Calculated properties

transition-state theory on HSE06-D3(BJ)//r2SCAN+rVV10 predicts that triethylaluminium adsorbed on a full inhibitor layer of (dimethylamino)trimethylsilane (bound by SiMe3(NMe2) + H* → SiC3H9* + C2H7N; 0.7 per nm²) on methylated amorphous SiO2 (a model of SiOCH), with 2.8 Si-CH3 and 1.4 OH per nm² (1.45 nm² cell) (remark: not checked against measurements; one patch of a glass that a learned potential made; the slab may have a lower form; with estimated vibrations) has a Arrhenius activation energy of molecular desorption (250 °C) of 0.78 eV, a log10 of the rate constant of molecular desorption in s⁻¹ (150 °C) of 10.2 and a log10 of the rate constant of molecular desorption in s⁻¹ (250 °C) of 12.0.